At the DFT-HSE06 level, alpha-Mg3Bi2 (space group P-3m1) shows a calculated min. direct gap of 0.37 eV.